hafnium carbide in Fm-3m, cubic (stretched along [110], otherwise unconstrained) was studied in r²SCAN (remark: past the first instability in r2SCAN), where its length of the most stretched Hf–C bond at 17.5% tensile strain equals 2.509 angstrom, its length of the most stretched Hf–C bond at 20% tensile strain equals 2.539 angstrom, its length of the most stretched Hf–C bond at 22.5% tensile strain equals 2.570 angstrom, its length of the most stretched Hf–C bond at 25% tensile strain equals 2.600 angstrom, its length of the most stretched Hf–C bond at 27.5% tensile strain equals 2.630 angstrom and its length of the most stretched Hf–C bond at 30% tensile strain equals 2.661 angstrom.